Computed values

| compound | theory | result |
|---|---|---|
| Fm-3m Ba2MgWO6(100) on Fd-3m Ge(100) | r2SCAN+rVV10 | work of separation 1.33 J/m²; shortest distance across 1.85 Å; interface dipole -3.08 eV |
| Pmmn RuB2(001) on Fm-3m TiN(100) | r2SCAN+rVV10 | work of separation 3.05 J/m²; shortest distance across 2.13 Å; contact potential 0.661 eV |
| P42/mnm MoO2(100) on Im-3m W(110), fit 3 | r2SCAN+rVV10 | work of separation 3.32 J/m²; shortest distance across 1.88 Å; contact potential 1.39 eV |
| tetragonal Ba$_{2}$ZrS$_{4}$(001) on a hexagonal YCuO$_{2}$(10$\bar{1}$0) substrate | r2SCAN+rVV10 | work of separation 0.587 J/m²; shortest distance across 2.68 Å; interface dipole -0.653 eV |